Calculations on a neutral S vacancy in Na3AuS2 in R-3c (24-atom cell, from the pure elements) with PET-OMat-S (machine-learned potential) yield a formation enthalpy of 2.5 eV.